Calculated properties

With DFT-r2SCAN, we obtain for C14 Laves phase ErRe₂ a states at the Fermi level of 0.70 per eV per atom.
Calculations on hexagonal Nb₂Se₃S in P-6m2 with r2SCAN+rVV10 yield a mean Bader charge (Nb) of 1.58 e, a mean Bader charge (Se) of -0.75 e and a mean Bader charge (S) of -0.90 e.